Simulation summary

Task: estimate the r2SCAN+U result for trigonal MgMn₆Nb₄O₁₈ (P3, No. 143).
Answer: opposite-spin valence band edge below the VBM 0.11 eV and energy separation between the spin-up and spin-down conduction band minima 1.23 eV

Task: estimate the r2SCAN+U result for K2MoF6 (P-3m1).
Answer: opposite-spin valence band edge below the VBM 2.98 eV and energy separation between the spin-up and spin-down conduction band minima 1.04 eV